Computed values

We ran DFT-PBEsol on a neutral Sc-on-Zn antisite (site 1 of 2) in ScZn2BiO6 (R3, No. 146) (40-atom cell) and found that its total spin moment ms of the cell is 0.926 μ_B and its largest local magnetic moment (spin contribution) is 0.151 μ_B. When an Al-on-Mn substitution in PbMn2O6 (P-31m, No. 162) (1 in 6) is calculated with DFT-HSE06 (remark: not the ground state), the total spin moment ms of the cell is 14 μ_B and the largest local magnetic moment (spin contribution) is 2.880 μ_B. We ran DFT-PBEsol on an As-on-O substitution (site 2 of 2) in NaHgPO4 (Cmcm, No. 63) (1 in 16) and found that its total spin moment ms of the cell is 1 μ_B and its largest local magnetic moment (spin contribution) is 0.382 μ_B. When a neutral vacancy on the Ca sublattice in CaMg2S3 (Immm, No. 71) (30-atom cell) is calculated with DFT-r2SCAN (remark: doubtful: the moment doesn't fit the electron count, so bands are partly filled on this k-mesh), the total spin moment ms of the cell is 1.343 μ_B and the largest local magnetic moment (spin contribution) is 0.145 μ_B. When a Ca-on-W substitution in triclinic copper(II) tungstate (P-1, No. 2) (1 in 4) is calculated with AM05 (remark: not the ground state), the total spin moment ms of the cell is 2.008 μ_B and the largest local magnetic moment (spin contribution) is 0.590 μ_B. When a Mg-on-Ti substitution in Ruddlesden–Popper Sr3Ti2O7 (1 in 8) is calculated with DFT-PBEsol (remark: doubtful: the moment doesn't fit the electron count, so bands are partly filled on this k-mesh), the total spin moment ms of the cell is 1.719 μ_B and the largest local magnetic moment (spin contribution) is 0.173 μ_B. We ran DFT (LDA) on a Zr-on-In substitution (site 1 of 2) in epsilon-indium monoselenide (1 in 16) (remark: doubtful: the moment doesn't fit the electron count, so bands are partly filled on this k-mesh) and found that its total spin moment ms of the cell is 0.767 μ_B and its largest local magnetic moment (spin contribution) is 0.513 μ_B. We ran DFT-r2SCAN on a neutral vacancy on the Ba sublattice (9-fold site) in Ba3SeO6 (R-3, No. 148) (30-atom cell) and found that its total spin moment ms of the cell is 1.998 μ_B and its largest local magnetic moment (spin contribution) is 0.270 μ_B.